Simulation summary

compound	symmetry	theory	remark	energy relative to the composition-weighted average of ZrO2 and TiO2 in their P42/nmc forms [meV per atom]
ordered Zr0.5Ti0.5O2	No. 88	PET-OMAD-S (machine-learned potential)	doubtful: the cell and its end members may not have kept one structure	-53.80
ordered Zr0.25Ti0.75O2	No. 121	GGA-PBEsol	doubtful: the cell and its end members may not have kept one structure	-4.943